We ran rVV10 on InGaS2 [R3m] (remark: without LO-TO splitting) and found that its highest Γ-point phonon frequency is 317 cm-1.
We ran GGA-PBEsol on Co1 Fe1 Ni2 [P4/mmm, tetragonal] (-2% biaxial strain in the (001) plane) (remark: without LO-TO splitting) and found that its highest Γ-point phonon frequency is 308 cm-1.
When Mo1 W4 [Fmmm, orthorhombic] (+0.8% uniaxial strain along [010]) is calculated with GGA-PBEsol (remark: without LO-TO splitting), the highest Γ-point phonon frequency is 241 cm-1.
We ran HSE on SrFeCoP2 [I-4m2] (remark: without LO-TO splitting) and found that its highest Γ-point phonon frequency is 422 cm-1.
We ran GGA-PBEsol on C4 Mo1 W3 [Pmm2, orthorhombic] (remark: without LO-TO splitting) and found that its highest Γ-point phonon frequency is 751 cm-1.
We ran PET-OMat-S (machine-learned potential) on F6 Mn1 Rh1 [R-3, rhombohedral] (remark: not the ground state; without LO-TO splitting) and found that its highest Γ-point phonon frequency is 526 cm-1.
We ran GGA-PBEsol on O4 Rb1 Ta1 Tl2 [Cm, monoclinic] (remark: without LO-TO splitting) and found that its highest Γ-point phonon frequency is 839 cm-1.
We ran MACE-MPA-0 (machine-learned potential) on CaLaCoCu [Amm2] (on the lattice of CaLaIrCu) (remark: without LO-TO splitting) and found that its highest Γ-point phonon frequency is 166 cm-1.
When Pd1 Sn1 Ti1 [F-43m, cubic] (on the lattice of HfPdSn) is calculated with HSE (remark: without LO-TO splitting), the highest Γ-point phonon frequency is 188 cm-1.
We ran MACE-MPA-0+D3(BJ) (machine-learned potential) on Ca1 La2 O6 Zr1 [R3, rhombohedral] (remark: without LO-TO splitting) and found that its highest Γ-point phonon frequency is 624 cm-1.
When Ni1 S2 Se1 Sn1 [C2/m, monoclinic] is calculated with r²SCAN+rVV10 (remark: without LO-TO splitting), the highest Γ-point phonon frequency is 389 cm-1.
We ran r²SCAN on Cl2 Li1 O4 Sb3 [Amm2, orthorhombic] (+3% biaxial strain in the (100) plane) (remark: without LO-TO splitting) and found that its highest Γ-point phonon frequency is 573 cm-1.